Relaxed structures from a DFT study of interstitial H in amorphous In-Sn oxide (In:Sn = 9:1)

They can include metastable forms and reference structures, such as a clean host or a free molecule. Learned potentials proposed many of the starting structures, and made any amorphous part.

A periodic cell (HIn54O93Sn6, charge +1), relaxed in r2SCAN:
154
Lattice="12.6639 0 0 0 12.6639 0 0 0 12.6639" pbc="T T T"
O 0.506 4.358 0.011
In 10.8 4.138 0.143
O 11.19 6.197 0.161
O 11.604 2.104 0.388
O 8.686 3.619 0.529
O 11.198 11.537 0.639
In 1.238 2.39 0.738
O 3.358 2.825 0.659
In 7.209 5.218 0.688
In 3.976 4.926 0.811
O 1.607 0.289 1.005
In 10.223 0.65 1.084
O 6.092 2.058 1.247
In 10.464 7.782 1.417
O 7.568 9.197 1.427
O 5.502 6.21 1.518
In 5.641 8.267 1.488
O 1.545 10.267 1.61
O 2.202 5.958 1.807
In 1.796 8.171 1.796
In 7.328 11.358 1.824
In 0.103 5.456 1.858
In 0.153 11.83 1.946
O 8.384 0.533 1.991
O 3.818 8.892 2.225
In 3.328 11.136 2.225
O 10.983 4.354 2.279
O 12.407 7.486 2.311
O 5.352 11.631 2.323
O 8.936 6.712 2.433
In 4.41 2.078 2.486
Sn 7.598 2.326 2.562
O 0.886 3.388 2.617
O 7.242 4.406 2.713
O 4.272 4.149 2.812
O 11.392 0.654 2.908
O 10.291 9.212 2.999
O 3.34 0.49 3.188
In 8.269 8.524 3.436
In 11.712 2.648 3.514
In 9.301 4.959 3.515
In 2.394 4.642 3.6
O 6.231 7.716 3.584
In 5.626 5.583 3.672
O 6.184 1.571 3.836
O 7.556 10.582 3.794
O 9.039 2.78 3.894
O 0.827 11.845 3.943
O 1.411 8.554 4.152
In 11.882 8.55 4.17
O 3.705 6.634 4.377
O 3.811 10.607 4.362
In 5.253 12.172 4.396
In 4.54 8.629 4.515
O 0.924 5.78 4.558
In 2.15 1.079 4.812
O 10.989 4.021 4.932
O 2.632 3.147 4.974
O 10.801 6.989 5.098
O 0.093 1.7 5.175
In 11.883 12.301 5.231
In 1.808 10.423 5.251
O 5.413 4.277 5.415
O 8.288 5.465 5.383
Sn 2.082 7.139 5.559
O 8.48 8.587 5.554
In 8.4 10.819 5.646
O 4.267 0.997 5.666
O 12.281 10.059 5.684
In 6.127 1.952 5.883
H 6.705 8.304 5.873
O 9.887 12.267 5.949
In 12.021 5.529 5.954
O 6.791 12.312 5.953
In 9.425 3.393 6.199
O 5.798 8.238 6.255
O 2.995 8.835 6.27
O 1.995 12.224 6.312
Sn 9.292 6.941 6.511
In 3.549 3.927 6.66
In 6.67 5.027 6.878
O 7.505 3.027 7
O 2.847 5.861 6.96
O 0.494 7.345 6.953
In 0.089 2.369 7.215
O 12.267 0.222 7.332
O 10.188 5.174 7.284
O 10.478 2.175 7.519
O 0.2 4.518 7.524
In 3.447 0.408 7.598
O 2.397 2.372 7.624
O 7.56 10.191 7.609
O 4.496 11.237 7.59
In 12.093 9.135 7.651
O 7.641 6.61 7.798
O 10.255 8.106 7.841
O 5.582 1.082 7.943
Sn 6.403 11.862 7.939
Sn 10.28 0.154 7.964
O 5.117 4.205 8.135
O 10.751 10.794 8.145
In 3.253 9.603 8.208
In 6.384 8.293 8.297
O 1.214 10.079 8.44
In 1.474 6.104 8.513
O 8.38 0.106 8.729
In 9.216 9.635 8.873
In 0.5 11.967 8.985
In 6.252 2.609 9.088
In 11.22 4.57 9.115
O 12.658 2.73 9.312
O 4.917 9.228 9.342
O 2.33 0.24 9.427
O 2.474 7.827 9.556
In 2.147 2.555 9.747
O 5.65 6.562 9.777
O 11.28 0.032 9.857
O 7.544 4.056 9.862
O 2.411 4.701 9.876
O 7.862 8.406 9.897
O 6.353 11.574 9.908
O 9.864 5.965 10.014
O 12.621 6.055 10.023
In 7.815 6.173 10.089
O 11.869 9.009 10.116
O 4.293 2.662 10.226
In 4.551 4.828 10.254
O 9.157 10.712 10.712
O 10.479 3.411 10.81
In 4.286 7.881 10.821
In 1.299 9.213 10.762
Sn 7.988 12.383 10.815
O 6.867 1.512 10.871
In 11.777 1.712 10.938
In 11.072 7.273 10.982
O 0.525 11.198 11.069
O 3.116 10.273 11.224
In 8.482 2.83 11.273
O 1.25 1.647 11.417
In 11.134 10.676 11.411
In 5.116 10.918 11.445
In 1.437 5.856 11.564
O 9.364 0.895 11.737
In 2.231 12.348 11.684
O 3.545 6.152 11.805
In 7.938 8.971 11.976
O 4.253 0.035 12.148
In 5.056 2.004 12.083
O 5.61 4.238 12.136
O 7.812 6.751 12.132
O 5.598 8.92 12.125
O 10.116 8.781 12.275
O 1.187 7.822 12.351
O 7.141 11.319 12.375

A periodic cell (HIn54O93Sn6, charge +1), relaxed in HSE06:
154
Lattice="12.6639 0 0 0 12.6639 0 0 0 12.6639" pbc="T T T"
In 10.777 4.141 0.128
O 11.193 6.189 0.157
O 11.595 2.129 0.339
O 8.684 3.659 0.451
In 7.171 5.179 0.649
In 1.233 2.412 0.714
O 3.352 2.833 0.681
O 11.195 11.548 0.662
In 3.956 4.932 0.813
O 1.575 0.324 0.978
In 10.224 0.673 1.065
O 6.059 2.059 1.288
In 10.479 7.759 1.433
O 7.538 9.191 1.41
O 5.498 6.205 1.504
In 5.63 8.256 1.479
O 1.556 10.288 1.641
In 0.102 5.451 1.82
O 2.197 5.964 1.814
In 1.791 8.178 1.797
In 7.331 11.364 1.826
In 0.16 11.864 1.948
O 8.378 0.557 1.976
O 3.814 8.89 2.199
In 3.353 11.095 2.242
O 10.98 4.351 2.263
O 12.421 7.467 2.309
O 5.363 11.608 2.366
In 4.377 2.107 2.511
O 8.963 6.716 2.465
Sn 7.563 2.308 2.601
O 0.884 3.411 2.6
O 7.237 4.394 2.677
O 11.406 0.719 2.849
O 4.253 4.173 2.811
O 10.313 9.183 2.997
O 3.341 0.488 3.206
In 8.279 8.524 3.424
In 11.74 2.663 3.51
In 9.28 4.935 3.491
In 2.377 4.656 3.596
O 6.223 7.722 3.57
In 5.618 5.598 3.652
O 7.66 10.58 3.761
O 6.163 1.574 3.874
O 8.998 2.789 3.909
O 0.775 11.832 3.951
In 11.888 8.548 4.173
O 1.394 8.553 4.166
O 3.69 6.678 4.383
O 3.808 10.585 4.364
In 5.191 12.194 4.404
In 4.549 8.622 4.531
O 0.945 5.779 4.592
In 2.151 1.093 4.826
O 2.672 3.142 4.939
O 10.994 4.019 4.916
O 10.837 7.017 5.149
O 0.103 1.698 5.183
In 1.799 10.416 5.234
In 11.907 12.282 5.292
O 5.404 4.386 5.402
O 8.332 5.454 5.386
O 8.478 8.573 5.544
Sn 2.083 7.148 5.574
In 8.397 10.805 5.644
O 4.279 1.002 5.7
O 12.29 10.048 5.7
In 6.183 1.849 5.933
In 12.024 5.522 5.945
H 6.724 8.34 5.859
O 9.906 12.212 5.983
O 6.758 12.264 5.956
In 9.438 3.407 6.189
O 5.822 8.309 6.247
O 2.98 8.847 6.282
O 2.013 12.219 6.276
Sn 9.301 6.944 6.51
In 3.573 3.934 6.629
In 6.688 5.001 6.864
O 7.516 3.019 6.958
O 2.839 5.85 6.955
O 0.512 7.35 6.976
In 0.072 2.369 7.217
O 12.277 0.218 7.347
O 10.196 5.177 7.286
O 10.474 2.146 7.472
O 0.188 4.52 7.514
In 3.427 0.402 7.603
O 2.414 2.382 7.603
In 12.095 9.129 7.644
O 7.581 10.195 7.618
O 4.477 11.246 7.645
O 7.636 6.598 7.778
O 10.242 8.135 7.833
Sn 10.285 0.148 7.981
O 5.615 1.054 7.964
Sn 6.392 11.828 7.961
O 5.129 4.17 8.114
In 3.235 9.598 8.221
O 10.794 10.795 8.209
In 6.41 8.285 8.281
In 1.479 6.099 8.506
O 1.201 10.073 8.464
O 8.393 0.071 8.747
In 9.228 9.652 8.895
In 0.464 11.947 9.015
In 6.22 2.598 9.115
In 11.23 4.599 9.111
O 0.005 2.756 9.292
O 4.912 9.17 9.296
O 2.287 0.254 9.404
O 2.471 7.824 9.586
In 2.149 2.567 9.717
O 11.28 0.091 9.845
O 5.659 6.523 9.776
O 7.537 4.037 9.851
O 2.418 4.706 9.863
O 7.867 8.401 9.892
O 6.363 11.54 9.921
O 9.866 5.984 10.005
O 12.629 6.061 10.02
In 7.818 6.155 10.075
O 4.288 2.661 10.24
O 11.876 9.001 10.19
In 4.543 4.814 10.25
O 9.167 10.707 10.742
O 10.485 3.425 10.78
In 4.311 7.85 10.794
In 1.31 9.227 10.781
Sn 7.984 12.369 10.829
O 6.861 1.504 10.877
In 11.802 1.75 10.912
In 11.071 7.264 10.994
O 0.503 11.204 11.088
In 8.499 2.812 11.235
O 3.108 10.335 11.175
O 1.267 1.678 11.395
In 1.45 5.879 11.545
In 11.127 10.633 11.472
In 5.107 10.93 11.458
O 9.34 0.89 11.74
In 2.221 12.373 11.671
O 3.55 6.14 11.796
In 7.925 8.921 11.98
O 4.242 0.047 12.141
In 5.051 2.003 12.105
O 5.579 4.22 12.14
O 7.775 6.724 12.113
O 5.566 8.921 12.113
O 10.092 8.749 12.302
O 1.222 7.832 12.36
O 7.12 11.338 12.39
O 0.531 4.381 12.656

A periodic cell (HIn54O93Sn6, charge +1), relaxed in r2SCAN:
154
Lattice="12.6639 0 0 0 12.6639 0 0 0 12.6639" pbc="T T T"
O 0.473 4.367 0.039
In 10.772 4.146 0.196
O 11.163 6.216 0.225
O 11.575 2.102 0.441
O 8.644 3.602 0.594
O 11.2 11.552 0.637
O 3.335 2.838 0.68
In 7.18 5.229 0.749
In 1.216 2.399 0.783
In 3.946 4.942 0.843
O 1.615 0.279 1.029
In 10.196 0.636 1.115
O 6.079 2.062 1.246
In 10.399 7.801 1.467
In 5.623 8.266 1.487
O 7.531 9.196 1.474
O 5.47 6.224 1.584
O 1.533 10.29 1.622
O 2.156 5.977 1.817
In 1.754 8.201 1.795
In 0.061 5.498 1.882
In 7.281 11.353 1.854
O 8.349 0.503 1.984
In 0.13 11.841 1.966
O 3.793 8.906 2.216
In 3.271 11.263 2.22
O 10.962 4.408 2.327
O 12.372 7.538 2.343
O 5.309 11.697 2.339
In 4.422 2.098 2.507
Sn 7.608 2.334 2.524
O 8.878 6.729 2.506
O 0.825 3.381 2.655
O 4.22 4.157 2.844
O 7.193 4.415 2.777
O 11.362 0.624 2.951
O 10.23 9.235 3.039
O 3.295 0.561 3.209
In 11.594 2.659 3.546
In 8.204 8.533 3.521
In 2.331 4.637 3.615
In 9.258 4.962 3.57
O 9.125 2.767 3.739
In 5.567 5.585 3.727
O 6.154 7.748 3.692
O 6.208 1.596 3.847
O 7.463 10.594 3.84
O 0.82 11.873 3.962
O 1.398 8.598 4.178
In 11.839 8.585 4.199
O 3.62 6.628 4.352
In 4.388 8.641 4.363
O 3.776 10.656 4.354
In 5.27 12.189 4.43
O 0.881 5.803 4.576
In 2.108 1.123 4.835
O 2.553 3.19 5.041
O 10.906 4.028 5.009
O 0.036 1.729 5.195
O 10.813 7.006 5.154
In 11.836 12.337 5.212
In 1.788 10.468 5.285
O 5.366 4.243 5.443
O 8.299 5.469 5.467
Sn 2.029 7.17 5.567
O 8.559 8.636 5.602
O 4.259 1.033 5.668
O 12.264 10.088 5.702
In 8.373 10.816 5.677
In 6.082 2.06 5.879
In 12.01 5.521 5.989
O 6.782 12.31 5.989
O 9.855 12.278 5.962
O 3.054 8.842 6.25
O 1.979 12.27 6.341
In 9.381 3.512 6.376
Sn 9.309 6.979 6.566
In 3.501 3.946 6.709
O 5.438 7.176 6.657
In 6.543 5.209 6.896
H 4.521 6.906 6.873
O 2.882 5.936 6.982
O 0.498 7.377 6.987
O 7.44 3.118 7.053
In 0.055 2.387 7.243
O 12.237 0.235 7.344
O 10.247 5.226 7.38
O 0.25 4.533 7.543
In 3.446 0.448 7.614
O 10.443 2.188 7.579
O 7.446 10.123 7.617
O 4.464 11.257 7.595
O 2.366 2.387 7.664
In 12.067 9.169 7.673
O 7.763 6.604 7.907
O 10.267 8.118 7.92
Sn 10.254 0.157 7.977
O 5.565 1.105 7.959
Sn 6.373 11.869 7.958
O 5.071 4.239 8.172
In 3.244 9.623 8.224
O 10.689 10.801 8.154
In 6.389 8.206 8.297
O 1.203 10.105 8.42
In 1.476 6.135 8.541
O 8.351 0.072 8.735
In 9.154 9.641 8.887
In 0.503 11.997 8.986
In 6.259 2.651 9.074
In 11.248 4.594 9.202
O 4.929 9.204 9.303
O 12.625 2.761 9.352
O 2.323 0.271 9.451
O 2.468 7.854 9.562
In 2.125 2.579 9.785
O 5.666 6.55 9.843
O 11.272 0.035 9.875
O 7.524 4.071 9.936
O 2.401 4.724 9.907
O 6.319 11.586 9.929
O 7.843 8.412 9.954
O 9.885 5.957 10.131
O 12.628 6.09 10.06
In 7.838 6.181 10.158
O 11.87 9.037 10.152
O 4.275 2.676 10.252
In 4.548 4.833 10.3
O 9.139 10.726 10.726
In 4.288 7.894 10.816
In 1.29 9.229 10.779
Sn 7.961 12.388 10.831
O 6.845 1.517 10.876
O 10.456 3.412 10.873
In 11.746 1.714 10.977
In 11.084 7.308 11.045
O 0.527 11.22 11.069
O 3.116 10.28 11.186
In 8.453 2.828 11.324
In 11.123 10.71 11.402
O 1.218 1.662 11.453
In 5.101 10.929 11.473
In 1.431 5.861 11.606
In 2.216 12.369 11.686
O 9.344 0.893 11.756
O 3.532 6.183 11.839
In 7.926 8.997 12.009
In 5.033 2.011 12.093
O 5.572 8.932 12.14
O 4.229 0.035 12.192
O 5.585 4.255 12.192
O 7.792 6.766 12.206
O 10.097 8.805 12.317
O 1.15 7.837 12.364
O 7.124 11.304 12.394

A periodic cell (HIn54O93Sn6, charge +1), relaxed in HSE06:
154
Lattice="12.6639 0 0 0 12.6639 0 0 0 12.6639" pbc="T T T"
O 0.499 4.39 0.026
In 10.741 4.147 0.201
O 11.165 6.206 0.221
O 11.558 2.122 0.409
O 8.627 3.62 0.544
O 3.327 2.837 0.685
In 7.136 5.19 0.714
O 11.205 11.554 0.668
In 1.205 2.42 0.764
In 3.922 4.933 0.843
O 1.58 0.321 0.999
In 10.199 0.644 1.108
O 6.053 2.06 1.256
In 10.417 7.774 1.485
In 5.607 8.247 1.476
O 7.495 9.172 1.453
O 5.453 6.212 1.568
O 1.562 10.314 1.655
In 0.068 5.49 1.848
O 2.159 5.976 1.833
In 1.755 8.208 1.802
In 7.284 11.342 1.847
O 8.336 0.508 1.947
In 0.149 11.874 1.969
O 3.796 8.899 2.226
O 10.968 4.418 2.319
O 12.396 7.519 2.34
In 3.309 11.222 2.263
O 5.329 11.686 2.391
In 4.394 2.102 2.496
Sn 7.584 2.317 2.518
O 8.907 6.725 2.536
O 0.818 3.396 2.644
O 4.198 4.157 2.843
O 7.174 4.409 2.751
O 11.373 0.668 2.919
O 10.259 9.193 3.042
O 3.292 0.556 3.219
In 11.595 2.671 3.541
In 8.217 8.518 3.51
In 2.314 4.641 3.616
In 9.235 4.936 3.555
O 9.122 2.771 3.668
In 5.55 5.585 3.701
O 6.145 7.741 3.68
O 7.593 10.569 3.786
O 6.199 1.612 3.861
O 0.785 11.867 3.972
O 1.397 8.595 4.193
In 11.855 8.576 4.202
O 3.621 6.644 4.374
In 4.388 8.63 4.363
O 3.787 10.642 4.371
In 5.235 12.225 4.456
O 0.906 5.804 4.617
In 2.106 1.139 4.843
O 2.574 3.195 5.033
O 10.882 4.022 5.005
O 0.04 1.735 5.199
O 10.851 7.032 5.207
In 11.848 12.336 5.245
In 1.787 10.469 5.277
O 5.365 4.278 5.437
O 8.331 5.465 5.479
Sn 2.036 7.181 5.588
O 8.548 8.614 5.596
O 4.264 1.056 5.684
O 12.279 10.079 5.706
In 8.368 10.787 5.667
In 6.04 2.142 5.863
In 12.01 5.506 5.978
O 6.749 12.198 5.974
O 9.876 12.213 5.992
O 3.048 8.856 6.264
O 2.01 12.273 6.307
In 9.386 3.542 6.41
Sn 9.321 6.987 6.572
In 3.48 3.968 6.713
O 5.456 7.176 6.68
In 6.545 5.222 6.895
H 4.541 6.916 6.891
O 7.437 3.137 7.023
O 2.885 5.948 6.997
O 0.52 7.39 7.009
In 0.034 2.386 7.247
O 12.249 0.234 7.346
O 10.264 5.235 7.393
O 10.436 2.16 7.54
O 0.253 4.537 7.525
In 3.438 0.453 7.62
O 7.465 10.113 7.64
O 2.371 2.395 7.655
In 12.074 9.172 7.654
O 4.449 11.277 7.66
O 5.6 1.101 7.932
O 7.774 6.602 7.905
O 10.264 8.152 7.913
Sn 10.264 0.146 7.985
Sn 6.375 11.859 7.955
O 5.074 4.221 8.149
In 3.231 9.631 8.241
O 10.744 10.803 8.223
In 6.418 8.214 8.297
O 1.191 10.105 8.441
In 1.474 6.146 8.541
O 8.367 0.034 8.737
In 9.17 9.66 8.909
In 0.469 11.984 9.012
In 6.25 2.642 9.069
In 11.264 4.621 9.212
O 12.617 2.8 9.338
O 4.919 9.156 9.277
O 2.279 0.293 9.43
O 2.463 7.856 9.597
In 2.118 2.593 9.763
O 5.675 6.513 9.842
O 11.273 0.101 9.857
O 7.521 4.052 9.929
O 2.406 4.729 9.886
O 6.328 11.572 9.923
O 7.855 8.411 9.963
O 9.887 5.975 10.121
O 12.636 6.099 10.063
In 7.842 6.164 10.148
O 4.275 2.673 10.243
O 11.882 9.027 10.238
In 4.542 4.814 10.291
O 9.161 10.729 10.747
In 4.306 7.853 10.79
In 1.301 9.248 10.801
Sn 7.958 12.371 10.836
O 6.845 1.508 10.863
O 10.453 3.43 10.867
In 11.759 1.752 10.96
In 11.073 7.302 11.06
O 3.095 10.358 11.128
O 0.502 11.233 11.086
In 8.463 2.807 11.298
O 1.222 1.698 11.432
In 11.12 10.671 11.464
In 5.087 10.933 11.454
In 1.443 5.882 11.59
In 2.207 12.397 11.672
O 9.32 0.883 11.759
O 3.535 6.156 11.827
In 7.911 8.953 12.018
In 5.031 2.006 12.086
O 5.516 8.928 12.134
O 4.225 0.045 12.169
O 5.553 4.233 12.19
O 7.756 6.733 12.192
O 10.069 8.775 12.348
O 1.207 7.85 12.38
O 7.106 11.291 12.39

A periodic cell (HIn54O93Sn6, charge +1), relaxed in r2SCAN:
154
Lattice="12.6639 0 0 0 12.6639 0 0 0 12.6639" pbc="T T T"
O 0.536 4.352 0.129
O 11.279 6.211 0.053
In 10.861 4.158 0.189
O 11.602 2.108 0.471
O 8.733 3.686 0.516
O 3.367 2.765 0.621
In 7.193 5.209 0.573
In 3.967 4.855 0.742
O 11.208 11.54 0.738
In 1.25 2.376 0.764
O 1.667 0.312 1.016
In 10.221 0.656 1.179
O 6.118 2.018 1.175
O 5.468 6.247 1.374
In 10.573 7.728 1.386
O 7.534 9.164 1.352
In 5.609 8.313 1.455
O 1.668 10.325 1.584
O 2.311 5.979 1.788
In 7.303 11.371 1.805
In 1.871 8.225 1.866
O 8.362 0.557 2.039
In 0.224 11.827 1.956
In 0.271 5.397 2.088
O 11.107 4.363 2.317
O 8.981 6.697 2.341
O 12.48 7.429 2.318
O 3.867 8.975 2.274
In 3.418 11.184 2.349
In 4.403 1.988 2.368
O 5.4 11.877 2.443
Sn 7.532 2.344 2.579
O 7.254 4.453 2.608
O 1.056 3.383 2.729
O 4.373 4.12 2.758
O 10.368 9.159 2.934
O 11.441 0.645 2.982
O 3.314 0.56 3.346
In 9.337 4.915 3.362
In 8.331 8.51 3.379
In 5.663 5.722 3.479
O 6.263 7.796 3.54
In 11.839 2.62 3.551
In 2.618 4.661 3.706
O 7.748 10.547 3.676
O 9.04 2.817 3.808
O 6.053 1.82 3.885
O 0.829 11.739 3.941
O 1.432 8.553 4.119
In 11.894 8.526 4.177
O 3.732 6.68 4.347
O 3.948 10.642 4.446
O 1.019 5.736 4.532
In 5.312 12.362 4.547
In 4.689 8.675 4.67
O 11.037 3.875 4.996
In 2.329 1.199 5.082
O 10.862 6.932 5.123
O 0.273 1.712 5.171
O 3.18 3.3 5.178
In 11.931 12.292 5.188
O 8.509 5.373 5.308
In 1.87 10.442 5.251
O 5.999 4.92 5.357
H 7.496 5.212 5.371
Sn 2.121 7.183 5.531
O 8.635 8.563 5.502
In 8.474 10.755 5.58
In 5.554 2.838 5.708
O 12.31 10.007 5.679
O 4.376 1.059 5.893
In 12.064 5.441 5.931
O 6.827 12.055 5.946
O 9.941 12.215 5.923
In 9.3 3.322 6.119
O 2.909 8.89 6.302
O 2.098 12.171 6.371
Sn 9.322 6.926 6.549
O 5.457 7.951 6.504
O 7.423 2.717 6.742
O 0.538 7.272 6.942
O 3.095 6.06 7.004
In 2.842 3.948 7.149
In 5.4 5.947 7.121
In 12.607 2.331 7.205
O 0.637 4.418 7.231
O 12.264 0.199 7.28
O 10.328 5.135 7.291
O 10.421 2.156 7.467
O 2.147 2.048 7.601
In 12.149 9.108 7.597
O 7.78 10.242 7.62
O 4.983 3.89 7.727
O 7.603 6.644 7.7
O 4.596 11.121 7.652
In 3.521 0.29 7.764
Sn 10.275 0.132 7.917
O 10.333 8.067 7.882
Sn 6.498 11.901 7.928
In 6.598 8.571 8.106
O 10.879 10.791 8.181
O 5.499 0.91 8.338
In 3.316 9.557 8.269
O 1.221 10.016 8.494
In 1.497 6.217 8.56
O 8.398 0.158 8.73
In 6.601 2.563 8.672
In 9.368 9.63 8.946
In 0.424 11.901 8.98
In 11.145 4.521 9.178
O 12.528 2.852 9.302
O 2.537 4.509 9.309
O 5.011 9.033 9.338
O 5.495 6.22 9.439
O 2.244 0.178 9.498
O 2.491 7.804 9.594
O 11.27 0.109 9.783
In 2.015 2.428 9.753
O 7.557 3.991 9.797
In 7.759 6.128 9.854
O 7.914 8.395 9.852
O 6.519 11.348 9.871
O 9.816 5.936 9.96
O 12.658 5.986 10.047
In 4.518 4.527 10.197
O 11.867 8.976 10.173
O 4.089 2.512 10.276
In 4.362 7.615 10.699
In 1.312 9.247 10.747
O 9.231 10.731 10.745
O 6.902 1.475 10.802
Sn 8.006 12.359 10.837
O 10.431 3.415 10.886
In 10.986 7.26 10.907
O 3.093 10.371 10.932
In 11.675 1.699 10.981
O 0.461 11.192 11.125
In 8.433 2.814 11.319
In 5.106 10.812 11.293
O 1.114 1.627 11.436
O 3.406 5.894 11.611
In 11.139 10.595 11.56
In 2.229 12.321 11.682
O 9.384 0.88 11.791
In 1.269 5.984 11.769
O 7.664 6.692 11.915
In 7.895 8.901 11.933
In 5.101 1.869 11.98
O 5.613 4.165 12.079
O 5.494 8.81 12.05
O 4.282 12.581 12.146
O 10.075 8.731 12.278
O 1.299 7.944 12.411
O 7.112 11.288 12.371

A periodic cell (HIn54O93Sn6, charge +1), relaxed in HSE06:
154
Lattice="12.6639 0 0 0 12.6639 0 0 0 12.6639" pbc="T T T"
O 0.543 4.38 0.111
O 11.262 6.204 0.065
In 10.836 4.159 0.174
O 11.594 2.128 0.413
O 8.723 3.705 0.45
In 7.155 5.166 0.538
O 3.349 2.785 0.637
In 1.237 2.4 0.737
In 3.944 4.865 0.756
O 11.216 11.542 0.751
O 1.621 0.348 0.976
In 10.233 0.668 1.152
O 6.086 2.015 1.194
O 7.512 9.154 1.342
O 5.467 6.236 1.373
In 10.573 7.71 1.41
In 5.605 8.296 1.447
O 1.683 10.346 1.627
O 2.301 5.977 1.801
In 7.317 11.373 1.808
In 1.861 8.232 1.873
O 8.366 0.577 2.01
In 0.254 5.392 2.047
In 0.235 11.856 1.958
O 3.862 8.957 2.234
O 11.091 4.353 2.297
O 12.488 7.415 2.321
In 4.374 2.012 2.375
O 9.003 6.697 2.391
In 3.455 11.135 2.37
O 5.42 11.831 2.479
Sn 7.505 2.326 2.59
O 7.25 4.435 2.573
O 1.039 3.407 2.712
O 4.353 4.137 2.769
O 11.453 0.697 2.93
O 10.384 9.128 2.948
O 3.316 0.551 3.337
In 9.32 4.885 3.348
In 8.336 8.506 3.383
In 5.669 5.716 3.47
O 6.256 7.795 3.534
In 11.86 2.63 3.555
In 2.595 4.682 3.701
O 7.828 10.549 3.652
O 8.987 2.822 3.827
O 6.035 1.821 3.888
O 0.772 11.707 3.946
O 1.428 8.551 4.131
In 11.905 8.524 4.187
O 3.726 6.697 4.365
O 3.958 10.605 4.449
O 1.029 5.75 4.565
In 5.287 12.365 4.558
In 4.696 8.646 4.691
O 11.02 3.888 4.971
In 2.335 1.214 5.07
O 0.273 1.7 5.173
O 3.133 3.302 5.157
O 10.9 6.962 5.187
In 1.872 10.438 5.238
In 11.944 12.274 5.229
O 6.002 4.924 5.341
O 8.534 5.383 5.311
H 7.534 5.236 5.372
Sn 2.118 7.191 5.549
O 8.633 8.556 5.505
In 8.461 10.741 5.583
In 5.577 2.844 5.709
O 12.328 9.989 5.697
O 4.379 1.081 5.884
In 12.066 5.426 5.928
O 6.793 12 5.95
O 9.96 12.158 5.947
In 9.304 3.319 6.117
O 2.904 8.897 6.314
O 2.129 12.178 6.322
O 5.475 7.926 6.506
Sn 9.341 6.938 6.56
O 7.429 2.735 6.755
O 3.096 6.058 7.005
O 0.56 7.276 6.976
In 2.829 3.953 7.124
In 5.391 5.934 7.107
In 12.612 2.316 7.207
O 0.64 4.401 7.206
O 12.279 0.183 7.288
O 10.343 5.135 7.298
O 10.431 2.117 7.41
O 2.158 2.053 7.598
In 12.153 9.107 7.598
O 7.768 10.228 7.63
O 4.974 3.882 7.678
O 7.626 6.647 7.707
O 4.578 11.137 7.689
In 3.516 0.295 7.75
Sn 10.285 0.119 7.921
O 10.328 8.1 7.89
Sn 6.491 11.889 7.941
In 6.608 8.55 8.108
O 10.905 10.788 8.233
O 5.512 0.909 8.314
In 3.305 9.566 8.276
O 1.214 10.013 8.517
In 1.519 6.226 8.568
O 8.413 0.108 8.729
In 6.57 2.579 8.667
In 9.358 9.65 8.959
In 0.406 11.889 9.009
In 11.168 4.554 9.18
O 12.534 2.882 9.277
O 2.545 4.51 9.293
O 5.002 9.004 9.299
O 5.492 6.197 9.434
O 2.23 0.18 9.48
O 2.491 7.809 9.622
In 2.035 2.433 9.728
O 11.28 0.164 9.759
O 7.544 3.983 9.795
In 7.774 6.115 9.843
O 7.919 8.395 9.862
O 6.51 11.352 9.884
O 9.831 5.957 9.958
O 0.013 5.998 10.05
In 4.498 4.541 10.219
O 4.107 2.53 10.271
O 11.885 8.969 10.259
In 4.376 7.617 10.682
O 6.907 1.469 10.799
In 1.326 9.263 10.772
O 9.247 10.734 10.762
Sn 8.004 12.348 10.844
In 11.703 1.738 10.948
O 10.436 3.427 10.858
In 10.988 7.259 10.935
O 3.098 10.391 10.948
O 0.453 11.203 11.134
In 8.454 2.792 11.281
In 5.107 10.832 11.318
O 1.132 1.666 11.406
O 3.408 5.904 11.616
In 11.136 10.563 11.604
In 2.224 12.345 11.668
O 9.372 0.873 11.783
In 1.283 6.008 11.762
O 7.635 6.658 11.899
In 7.885 8.842 11.942
In 5.108 1.875 11.979
O 5.487 8.81 12.039
O 5.573 4.156 12.091
O 4.272 12.605 12.128
O 10.05 8.705 12.308
O 1.313 7.952 12.428
O 7.098 11.312 12.383
